* cubic Ti₂C (001), 6.5 Å thick: SevenNet-0 (machine-learned potential) surface energy 1.8 J/m2
* CoNiSi₂ (001) (P2₁, #4), 13.4 Å thick: PBE surface energy 1.2 J/m2
* V2CO (R-3m), (11-20) surface, 8.7 Å film: PBE (remark: doubtful: it includes the strain energy of another functional's geometry) surface energy 2.2 J/m2
* wurtzite ZnSe (112̄0), 6.0 Å thick: PBEsol surface energy 0.4 J/m2; vs expt.: ZnSe (F-43m): surface energy = 0.6 J/m² ((110) face, fracture energy, fracture experiments)
* PbCdSe₂ (112̄0) (R3̄m, #166), 6.2 Å thick: PBEsol surface energy 0.5 J/m2
* TiWC₂ (112̄0) (R3̄m, #166), 9.1 Å thick: PET-OMat-S (machine-learned potential) surface energy 2.6 J/m2
* LuCoMnSi₂ (100) (I4̄m2, #119), 7.7 Å thick: PBE surface energy 2.0 J/m2
* ZnSiP₂ (112̄0) (P3m1, #156), 5.6 Å thick: PBE (remark: doubtful: it includes the strain energy of another functional's geometry) surface energy 0.5 J/m2
* WP₂ (100) (C2/m, #12), 14.8 Å thick: RPBE (remark: doubtful: it includes the strain energy of another functional's geometry) surface energy 1.3 J/m2
* Zr₂N (001) (P4₂/mnm, #136), 8.2 Å thick: vdW-DF-cx (remark: doubtful: it includes the strain energy of another functional's geometry) surface energy 2.6 J/m2
* Ga₂AlSb₃ (100) (Imm2, #44), 4.3 Å thick: PBEsol+D3(BJ) (remark: doubtful: it includes the strain energy of another functional's geometry) surface energy 0.7 J/m2
* YAl₂N₃ (101̄0) (P3̄m1, #164), 8.1 Å thick: BLYP (remark: doubtful: it includes the strain energy of another functional's geometry) surface energy 2.1 J/m2
* orthorhombic BaI₂ (001), 5.3 Å thick: SevenNet-0 (machine-learned potential) surface energy 0.0 J/m2
* PbSnTe2 (R-3m), (11-20) surface, 9.2 Å film: BLYP (remark: doubtful: it includes the strain energy of another functional's geometry) surface energy 0.0 J/m2
* delta-TiH₂ (111), 5.1 Å thick: optB88-vdW surface energy 1.5 J/m2
* ZnSiN₂ (112̄0) (P3m1, #156), 4.6 Å thick: PET-MAD-S 1.6 (machine-learned potential) surface energy 1.5 J/m2
* sinoite (Si₂N₂O), (010) facet, 5.5 Å thick: PBE (remark: doubtful: it includes the strain energy of another functional's geometry) surface energy 2.0 J/m2
* WMo₆ (112̄0) (R3̄, #148), 5.9 Å thick: EAM (force field) surface energy 2.4 J/m2
* ordered Ga₀.₈Al₀.₂Sb (112̄0) (R3m, #160), 8.7 Å thick: r²SCAN+D4 (remark: doubtful: it includes the strain energy of another functional's geometry) surface energy 0.7 J/m2
* FeCo₃ (110) (Pmmm, #47), 8.0 Å thick: EAM (force field) surface energy 1.8 J/m2
* AuCuI₂ (112̄0) (P3m1, #156), 6.7 Å thick: PBE surface energy 0.0 J/m2
* rocksalt PbS (001), 17.7 Å thick: PBE (remark: doubtful: it includes the strain energy of another functional's geometry) surface energy 0.2 J/m2
* SnPb₃Se₂Te₂ (100) (C2/m, #12), 21.6 Å thick: vdW-DF-C09 (remark: doubtful: it includes the strain energy of another functional's geometry) surface energy 0.6 J/m2
* CoNiB (Ima2), (010) surface, 9.8 Å film: r2SCAN (remark: doubtful: it includes the strain energy of another functional's geometry) surface energy 3.0 J/m2